First-principles data

Task: estimate the r2SCAN+rVV10 result for RbCuTaN2 (P-4m2).
Answer: DOS within ~0.2 eV of EF 0.560 states/eV per atom

Q: What does r2SCAN+rVV10 give for Ag₃Zn₃Sn₂ (Pm) (+0.5% (010) biaxial strain)?
A: The DOS within ~0.2 eV of EF is 0.280 states/eV per atom.

Task: estimate the DFT-PBEsol result for Nb₄AsP₃ (C2) (+1.5% (010) biaxial strain) (remark: doubtful).
Answer: DOS within ~0.2 eV of EF 0.123 states/eV per atom

Task: estimate the DFT-PBE result for CdSn₂Te₃ (P-3m1) (remark: doubtful).
Answer: DOS within ~0.2 eV of EF 0.091 states/eV per atom

Task: estimate the DFT-r2SCAN result for Al2Cu (P-3m1) (-2% biaxial strain in the (0001) plane).
Answer: DOS within ~0.2 eV of EF 0.208 states/eV per atom, ⟨vF⟩ 11.23 10⁵ m/s, total energy per atom referenced to zero strain 8.757 meV atom⁻¹ and mean biaxial stress (tension positive) -4.828 GPa

Task: estimate the DFT-PBE result for Pd3Au3Sn2 (Pmm2) (at 4 GPa).
Answer: DOS within ~0.2 eV of EF 0.377 states/eV per atom

Q: What does WC give for B20 NiSi?
A: The DOS within ~0.2 eV of EF is 0.349 states/eV per atom.

Task: estimate the DFT-PBE result for ZrGeN₂ (P4/mmm).
Answer: DOS within ~0.2 eV of EF 0.387 states/eV per atom and ⟨vF⟩ 6.933 10⁵ m/s

Task: estimate the rev-vdW-DF2 result for Ge₂Ga₂Te₅ (P-3m1).
Answer: DOS within ~0.2 eV of EF 0.407 states/eV per atom

Q: What does DFT-PBE give for LiFeO2 (P63mc) (+1.5% biaxial strain in the (0001) plane, other dimensions held) (remark: not the ground state; doubtful)?
A: The DOS within ~0.2 eV of EF is 0.519 states/eV per atom.

Q: What does DFT-r2SCAN give for CoNi₂Si₆ (Immm)?
A: The DOS within ~0.2 eV of EF is 0.121 states/eV per atom.

Task: estimate the DFT-PBEsol result for Co₂TiAl₄ (Cm) (uniaxial [001] strain of -2.25%, laterally clamped).
Answer: DOS within ~0.2 eV of EF 0.643 states/eV per atom, total energy per atom referenced to zero strain 5.300 meV atom⁻¹ and σ (uniaxial, tension positive) -5.664 GPa

Q: What does PW91 give for TaTi₃Si₄ (Pmmm)?
A: The DOS within ~0.2 eV of EF is 0.604 states/eV per atom.

Q: What does DFT (LDA) give for HfTi3N4 (Cmmm)?
A: The DOS within ~0.2 eV of EF is 0.424 states/eV per atom.

Q: What does DFT-PBE give for HfZr₂CN₂ (P3m1)?
A: The DOS within ~0.2 eV of EF is 0.292 states/eV per atom, the directionally averaged bare plasma frequency is 6.946 eV, the in-plane Drude plasma frequency is 7.081 eV, the Drude plasma energy ħω_p along the c axis is 6.668 eV, the ⟨ρλ⟩ (orientational average) is 9.080 10⁻¹⁶ Ω m² and the ρλ perpendicular to the c-axis is 8.711 10⁻¹⁶ Ω m².

Q: What does DFT-PBE give for Ta₂Ru₂IrCo₃ (C2/m) (-0.75% (001) biaxial strain)?
A: The DOS within ~0.2 eV of EF is 0.942 states/eV per atom.

Task: estimate the DFT-r2SCAN result for ScTe (P6₃/mmc) ([0001] axis strained uniaxially by +3%) (remark: doubtful: the average over energy may be far from the value at the Fermi level itself, and can even change the other way).
Answer: DOS within ~0.2 eV of EF 0.641 states/eV per atom

Q: What does TPSS give for Ta (Im-3m)?
A: The DOS within ~0.2 eV of EF is 1.337 states/eV per atom and the ⟨vF⟩ is 5.974 10⁵ m/s.

Q: What does MS2 give for a free-standing 2D crystal of NbSnSe₂Te₂?
A: The DOS within ~0.2 eV of EF is 0.414 states/eV per atom.

Task: estimate the DFT (LDA) result for α-Fe.
Answer: DOS within ~0.2 eV of EF 0.953 states/eV per atom, ⟨vF⟩ 4.310 10⁵ m/s, near-EF spin polarization 39.55 %, shear modulus (VRH average) 120.0 GPa, aggregate Young's modulus Y (VRH) 311.2 GPa and stiffness matrix element C11 367.8 GPa
Measurements on it find a shear modulus of 80 GPa (average value for common material), a Young's modulus of 197 GPa (bcc) and a C11 of 228 GPa (bcc, single crystal, 298 K).

Task: estimate the WC result for NbVC (P3m1) (+4.5% (11-20) biaxial strain).
Answer: DOS within ~0.2 eV of EF 0.542 states/eV per atom

Task: estimate the RPBE result for InS (Fm-3m).
Answer: DOS within ~0.2 eV of EF 0.494 states/eV per atom and ⟨vF⟩ 7.689 10⁵ m/s

Q: What does PBE+D3 give for AuAgZn₂ (Fm-3m)?
A: The DOS within ~0.2 eV of EF is 0.241 states/eV per atom and the ⟨vF⟩ is 14.19 10⁵ m/s.

Q: What does DFT-PBEsol give for ZrTi₃Si₃Ge (Pm) (+3.6% equibiaxial strain in (001), other strain components zero)?
A: The DOS within ~0.2 eV of EF is 0.411 states/eV per atom, the total energy per atom referenced to zero strain is 40.96 meV atom⁻¹ and the mean biaxial stress (tension positive) is 10.95 GPa.

Task: estimate the DFT-PBE result for TiFe (Pm-3m) (at p = 2 GPa) (remark: doubtful).
Answer: DOS within ~0.2 eV of EF 0.278 states/eV per atom

Task: estimate the DFT-r2SCAN result for Pd₂NiAg (F-43m) (at p = 10 GPa).
Answer: DOS within ~0.2 eV of EF 0.969 states/eV per atom, ⟨vF⟩ 2.586 10⁵ m/s, near-EF spin polarization -69.27 % and largest local magnetic moment (spin contribution) 0.862 μB

Task: estimate the SCAN result for Ni2InSn (Fm-3m) (+2% biaxial strain in the (001) plane, other dimensions held).
Answer: DOS within ~0.2 eV of EF 0.333 states/eV per atom and ⟨vF⟩ 7.917 10⁵ m/s

Task: estimate the DFT-r2SCAN result for Re₃B (Cmcm) (at p = 6 GPa).
Answer: DOS within ~0.2 eV of EF 0.525 states/eV per atom

Q: What does revPBE+SOC give for hcp La (+2% (0001) biaxial strain) (remark: doubtful)?
A: The DOS within ~0.2 eV of EF is 1.732 states/eV per atom.

Q: What does DFT-PBE give for TiCu (P6₃/mmc)?
A: The DOS within ~0.2 eV of EF is 1.506 states/eV per atom, the ⟨vF⟩ is 1.587 10⁵ m/s, the near-EF spin polarization is -41.40 %, the stiffness matrix element C11 is 108.8 GPa, the stiffness matrix element C12 is 113.0 GPa and the stiffness matrix element C13 is 83.64 GPa.

Q: What does DFT-r2SCAN give for hcp Ca?
A: The DOS within ~0.2 eV of EF is 1.103 states/eV per atom, the ⟨vF⟩ is 4.205 10⁵ m/s and the ΔE (vs. I4/mmm phase) is -12.59 meV atom⁻¹.

Task: estimate the DFT-r2SCAN result for ThGeSe (I4/mmm) ([100] axis strained uniaxially by -2.4%).
Answer: DOS within ~0.2 eV of EF 0.150 states/eV per atom, total energy per atom referenced to zero strain 6.125 meV atom⁻¹ and σ (uniaxial, tension positive) -3.354 GPa